Simulation summary

Q: What does r2SCAN+rVV10 give for the band of the antisymmetric C-H stretch of CH2 bonded to C and N (one mode per cell) at the reacting site after the step O-H* + SiMe3(NEt2) → O-SiMe2(NEt2)* + CH4 on low-cristobalite SiO2(101) (single-silanol coverage: 4.9 nm⁻²) (1.6 nm² per periodic cell) (remark: the product may have lower forms)?
A: The mean length of the stretching bonds is 1.094 Å and the Cartesian force constant between the bond's two atoms (along the bond) is 29.4 eV/Å².